formula & case & theory & remark & solute binding energy at the most stable site relative to a substitutional site in bulk Cu, negative if bound [eV] \\
\hline
Al at the Cu Σ3 (111)[11̄0] symmetric tilt GB (fcc) & Γ = 1/0.66 atoms/nm² & r²SCAN & this method missed its lab check & 0.00 \\